DFT results

* rhombohedral Fe6 Nb7 [R-3m], (10-11) face, 12.6 Å thick layer: r²SCAN density of states within about 0.2 eV of the Fermi level 0.919 states/eV per atom, spin polarisation near the Fermi level 3.06 %, largest spin moment on one atom 3.077 μB
* trigonal Au1 Pt2 [P-3m1], (0001) face, 20.9 Å thick layer: PBEsol density of states within about 0.2 eV of the Fermi level 1.166 states/eV per atom